Simulation summary

Within HSE06 ΔSCF on r2SCAN+rVV10 geometries, a C atom (in C6H16HfN2; bonded to 3 H and C; one of 2 alike) of the adsorbed product of the step O-H* + O-Hf(NEtMe)3* → (O)2Hf(NEtMe)2* + HNEtMe (earlier: Hf(NEtMe)4 binds at O-H and loses NEtMe as HNEtMe) on amorphous HfO2 surface with OH at an areal density of 6.7 nm⁻² (coverage 0.84 per nm²) (remark: its lab check passed, but had no case like this; one small patch, and a learned potential made the glass; the product may have lower forms) is found to have a binding energy E_b of the carbon 1s level with respect to the vacuum level of the surface without adsorbates (calibrated to one measured line) of 289.28 eV.